Q: What does transition-state theory on r2SCAN+rVV10 give for the etch step NF3(g) → F (on 1 C) + NF2 (near the surface, with no covalent bond to it) (NF3 breaking its N-F bond) on clean, unpassivated diamond(100) (2 × 1) with non-buckled dimers (1.01 nm² surface cell) (remark: not checked against measurements; r2SCAN+rVV10's magnetism here may be an artefact)?
A: The log10 reaction rate (s⁻¹ per free site, from gas, 1 Torr, 25 °C) is -0.2, the log10 reaction rate (s⁻¹ per free site, from gas, 1 Torr, 250 °C) is 1.0, the log10 reaction rate (s⁻¹ per free site, from gas, 1 Torr, 600 °C) is 1.9, the base-10 logarithm of the first-order rate constant in s⁻¹ for reaction of the adsorbed reactant at 25 °C is 7.1 and the base-10 logarithm of the first-order rate constant in s⁻¹ for reaction of the adsorbed reactant at 250 °C is 9.2.

Task: estimate the HSE06 result for the point defect Ni_Ti in rutile TiO2 (P42/mnm, no. 136) (charge +1, spin 1/2, about C1 symmetry, nucleus: O with 1 Ni at 1.88 Å and 2 Ti at 1.90 to 2.10 Å, 2.6 Å from the atom with the most spin) (remark: this charge is never the stable one; the ground state is unsure).
Answer: principal component of A(¹⁷O) with the smallest absolute value 0.26 MHz, intermediate-magnitude principal value of the ¹⁷O hyperfine tensor -0.70 MHz, largest-magnitude principal value of the ¹⁷O hyperfine tensor -17.6 MHz and core-polarisation term of the isotropic ¹⁷O HFCC 4.31 MHz

Q: What does optB88-vdW on rev-vdW-DF2 geometries give for an ordered monolayer of the sulfonic acid C4H10O3S (R-SO3H → RSO3* + ½ H2, R = butyl) on bare Rh(111) surface (3.22 molecules/nm², 1 per cell) (remark: not checked against measurements; noisy by about 0.05 eV)?
A: The bare-substrate work function is 5.46 eV.

Task: estimate the r2SCAN result for Er replacing In in wurtzite InN.
Answer: shortest Er–N bond length, q = 0 2.21 angstrom and magnitude of the Er displacement from its lattice site for defect charge 0 0.02 angstrom

Task: estimate the HSE06 result for a Ga atom (bonded to 3 N at 1.87 Å; 2.4 Å from the defect's centre; 5.7 Å into the Al0.25Ga0.75N from the interface at the metal face (0001) of Al0.25Ga0.75N) at an N vacancy (charge +3; 5.8 Å into the Al0.25Ga0.75N from the interface at the N face (000-1) of Al0.25Ga0.75N) in a stack of Si3N4 on polar-face Al0.25Ga0.75N (remark: one small model of the interface).
Answer: net charge on Ga from ground-state IAO population analysis 0.89 e

Q: What does r2SCAN molecular dynamics give for the recoil ejection of Cu from the surface of H/Cu(111) at a coverage of 1.5 atoms/nm² (outward normal kick of 4.851 eV, Cu site with 9 Cu-Cu and 1 Cu-H bonds to the surface, 0.96 Å down from the uppermost atom, 0.66 nm² surface cell at 0 K, one trajectory)?
A: The CuH desorption angle, measured from the normal as it comes clear is 23 °, the lateral center-of-mass kinetic energy of CuH upon detachment from the surface is 0.05 eV, the kinetic part of the CuH rovibrational energy at escape is 0.02 eV, the kinetic energy in the slab upon escape of the CuH species is 0.11 eV and the maximum atomic displacement in the slab as the CuH clears the surface is 0.19 angstrom.

Q: What does rev-vdW-DF2 give for HCHO(a) → HCO(a) + H(a) on Ru(0001) precovered with 1.3 2,4-dimethylpentadienyl/nm² (1.59 nm² cell, dmpd: 2,4-dimethylpentadienyl) (remark: this method missed its lab check on clean surfaces' barriers; an adsorbed state may be short-lived)?
A: The reverse E_a relative to isolated adsorbed products is 0.64 eV.

Q: What does HISS give for P on Si's site near the interface of HfO2 on Si(001) (0.4 Å into the Si from interface 1, the upper (001) face of Si against HfO2) (remark: one site in one model; a metastable level in HSE06; the same calculation in HSE06 missed its lab check)?
A: The thermodynamic transition level ε(0/-1) relative to the Si valence band maximum is 0.38 eV.

Q: What does DD-PBE0 on HSE06 geometries give for the In_Si–Cr_i pair in diamond cubic Si (charge +1, spin 2, about Cs symmetry, nucleus: Cr with 9 Si at 2.52 to 2.85 Å and 1 In at 2.61 Å, part of the defect and with the most spin) (remark: not checked against measurements)?
A: The eQV_zz/h at the ⁵³Cr nucleus is 11.9 MHz.

Q: What does PBEsol on HSE06 geometries give for the Cl_C–F_i pair in 4H-SiC (4H polytype, charge -1, spin 1/2, on the hexagonal site of C, about C1 symmetry, nucleus: Si with 3 C at 1.83 to 1.84 Å, 1 Cl at 2.53 Å and 2 Si at 2.64 Å, with the most spin) (remark: the isotropic part lacks core polarization)?
A: The A_iso(²⁹Si) is -53.9 MHz and the ²⁹Si dipolar hyperfine coupling T (A∥ = a_iso + 2T) is -34.5 MHz.

Q: What does HSE06-D3(BJ)//r2SCAN+rVV10 give for the etch step (*NH)2(*O)SiF + HCl(g) → (*NH)(*O)SiClF + *NH2 (HCl breaking the Si-N back bond) on amorphous Si2N2O surface with 1.7 NH2/nm², 3.4 OH/nm² and 3.4 NH/nm² (initial-state bond distances at the Si site: 1.59 Å to F, 1.64 Å to O, 1.69 and 1.71 Å to N, with the 1.71 Å bond breaking, surface cell of 1.18 nm²) (remark: r2SCAN+rVV10 missed its lab check on barriers; a higher saddle may lie on the way; its edge-sharing tetrahedra may be unusually reactive; one patch of a glass that a learned potential made; one site of one small amorphous model; the saddle covers only a later part of the step; the saddle covers only part of the step; the surface is metastable, as it has a lower form)?
A: The E_a,rev is 0.80 eV.

Task: estimate the r2SCAN with HSE06 band edges result for the point defect Cd_Ca in fluorite CaF2 (at the chemical-potential limit giving the lowest formation energy, Δμ(Cd) = -5.32 eV, Δμ(Ca) = -10.54 eV (elemental references)) (remark: not checked against measurements).
Answer: ΔE_f(q = 0) with the Fermi energy at the VBM 0.02 eV, ΔE_f(q = -1) with the Fermi energy at the VBM 7.91 eV, ΔE_f(q = -2) with the Fermi energy at the VBM 15.67 eV and formation energy (E_F = E_g/2) 0.02 eV

Q: What does rev-vdW-DF2//r2SCAN+rVV10 give for the ligand transfer F* + AlCl(CH3)2 → CH3* + AlFCl(CH3), which hands CH3 to a top Zr atom (originally bonded to 6 F; already with 2 CH3 in place of as many F) on ZrF4 (β polymorph), (100) surface (1.54 nm² surface cell) (remark: r2SCAN+rVV10 missed its lab check on barriers; a higher saddle may lie on the way; a lower path may exist; the barrier may be largely the molecule's release from another site; the saddle may be that of another motion)?
A: The saddle-point energy relative to the separated reactants is 0.67 eV.

Task: estimate the PBEsol on HSE06 geometries result for the O_As–Si_Ga pair in cubic GaAs (charge +1, spin 1/2, about C1 symmetry, nucleus: Si with 1 O at 1.62 Å and 3 As at 2.38 to 2.48 Å, part of the defect, 3.96 Å from the atom with the most spin) (remark: this charge is never the stable one).
Answer: N↑ − N↓ in the atom's Voronoi cell 0.014 electrons

Q: What does r2SCAN+rVV10 give for a surface Zr atom (bonded to 6 O, and to C of the adsorbate; 1.6 Å below the adsorbate-free surface's top heavy atom) beside intact adsorbed Ru(EtCp)2 on hydroxylated m-ZrO2(-111) slab with 4.5 bridge-bonded OH per nm² of surface (at a coverage of 0.75/nm²)?
A: The shortest Zr–O bond length is 2.00 angstrom, the length of the longest zirconium–oxygen bond is 2.32 angstrom and the Zr–C bond length to the adsorbate is 2.89 angstrom.

Q: What does LDA on r2SCAN+rVV10 geometries give for an orthorhombic (Pca2_1) Hf0.5Zr0.5O2(111) ferroelectric capacitor with Ru(0001) electrodes at zero bias (6 cation planes thick, ordered alloy, hcp Ru strained to fit the film, abrupt single-domain model, polarization counted from cubic fluorite, with Sc in place of all the outermost cations and 1/2 O removed for each outermost cation at its top interface) (remark: not checked against measurements)?
A: The up-minus-down polarization difference in n-type SBH, averaged over both electrodes is -0.10 eV and the [E(P↑) − E(P↓)]/A is -0.08 J/m2.